Calculated properties

Compound & Space group & Functional & Remark & Calculated E_g [eV] \\
\hline
Cs2KCa2Br7 & I4/mmm & hybrid DFT (HSE06) & - & 5.40 \\
K2CaMnCl6 & R-3 & hybrid DFT (HSE06) & - & 5.80 \\
TlCuRhBr6 & C2 & hybrid DFT (HSE06) & - & 1.41 \\
Ca3Tb2PuN6 & C2/m & DFT (r2SCAN) & 4f levels left out & 0.26 \\
BaPaBr6 & C2/m & hybrid DFT (HSE06) & - & 3.22 \\
BaB4S7 & Pmn21 & hybrid DFT (HSE06) & - & 3.78 \\
BaAu2Sn & R-3m & hybrid DFT (HSE06) & - & 0.00 \\
CsPdGaF6 & P312 & DFT (r2SCAN) & - & 2.44 \\
KGaI2 & Cm & hybrid DFT (HSE06) & - & 2.52 \\
Ce2CS & R-3m & DFT (r2SCAN) & - & 0.00 \\
Li4U3TiS8 & R-3m & hybrid DFT (HSE06) & - & 0.00 \\
NaPbInF6 & P42nm & hybrid DFT (HSE06) & - & 6.02 \\